amorphous InGaZnO4, reaction Zn-O + H2 → Zn-H + H-O of one molecule with one Zn-O bond, at one 1.97 Å bond picked for a low transition state, with the attacked Zn bonded to 4 O, and the leaving O to 2 Zn and 2 In at angles of 84°, 113° and 166° to the bond by rev-vdW-DF2 on r2SCAN+rVV10 geometries (remark: not checked against measurements; a learned potential made the glass; the search is unsure in glasses with a metal) -> pre-reactive complex energy relative to the separated reactants (free molecule and empty glass) 0.25 eV